First-principles data

compound & symmetry & functional & remark & result \\
\hline
NiAuSb & No. 216 & r2SCAN meta-GGA & metallic, and in good metals electrons carry most of the heat & κ$_{e}$ (Wiedemann–Franz, 300 K) 61 W/m-K; bulk/shear modulus ratio 6.11; longitudinal sound velocity 3.61 km/s; transverse wave speed c$_{T}$ 1.32 km/s; mean acoustic wave velocity 1.50 km/s; Debye characteristic temperature 170 K; minimal lattice thermal conductivity (k$_{min}$) 0.50 W/m-K \\
Li$_{2}$PbO$_{2}$ & No. 2 & r2SCAN meta-GGA & - & avg. Bader charge (Li) 0.89 e; avg. Bader charge (Pb) 1.10 e; avg. Bader charge (O) -1.44 e \\
Cr$_{3}$RhIr$_{2}$ & No. 74 & r2SCAN meta-GGA & - & minimum chromium–iridium bond distance d$_{min}$ 2.65 Å; minimum chromium–rhodium bond distance d$_{min}$ 2.66 Å \\
MnMoF$_{6}$ & No. 2 & r2SCAN+U & - & E$_{hull}$ 0.0 meV atom⁻¹; theoretical density 3.87 g/cm^3 \\
Eu$_{2}$PI & No. 166 & r2SCAN+rVV10 & - & ρλ figure of merit along the worst transport axis 202 ×10⁻¹⁶ Ω m²; transport spin polarization P$_{t}$ 100 % \\
Ba$_{2}$CaAlSn$_{2}$ & No. 72 & r2SCAN meta-GGA & - & number of electrons in occupied 5p states per Ba atom 6.0; occupied Ba 5p band center relative to the Fermi level -14.68 eV; number of electrons in occupied 3p states per Al atom 2.1; occupied Al 3p band center relative to the Fermi level -3.61 eV; number of electrons in occupied 5s states per Sn atom 1.6; occupied Sn 5s band center relative to the Fermi level -7.39 eV \\
Nb$_{4}$C$_{3}$As & No. 194 & r2SCAN meta-GGA & - & unscreened plasma energy of the conduction electrons 3.60 eV; unscreened plasma energy (minimum over polarisation directions) 3.51 eV; lowest plasmon excitation energy 22.41 eV; plasmonic quality factor −ε$_{1}$/ε$_{2}$ at 633 nm 0.20; solar-weighted absorptance of an optically thick sample 39 %; visible light transmission (VLT) through a 10 nm film 16 % \\
Ca3Pd3TlPb2 & Amm2 & r2SCAN meta-GGA & - & minimum palladium–lead bond distance d$_{min}$ 2.85 Å; minimum palladium–thallium bond distance d$_{min}$ 2.90 Å; minimum calcium–palladium bond distance d$_{min}$ 3.09 Å \\